DFT-PBEsol run on InPd3 (Pm-3m), -0.75% (111) biaxial strain finished: electronic DOS in a window of about ±0.2 eV centered on the Fermi energy = 0.820 states/eV per atom, Fermi-surface average of vF = 3.530 10⁵ m/s, strain energy = 1.637 meV per atom, average in-plane stress (tensile positive) = -2.288 GPa